Simulation summary

tin germanide (Sn3Ge5) [#8] / r2SCAN / N(E) within ~0.4 eV of EF: 0.136 states/eV per atom
titanium tin selenide (TiSnSe4) [#12] / PBE+D3(BJ) / mean layer spacing: 5.794 Å
WNi [P4/mmm], (110) surface, 7.5 Å film / r2SCAN / mean NN distance: 2.525 Å / slab thickness between the outermost nuclei: 5.515 Å / shortest nearest-neighbor distance: 2.488 Å
HfWCo [Fmmm], (110) surface, 4.3 Å film / PBEsol / γ_surf: 2.59 J/m²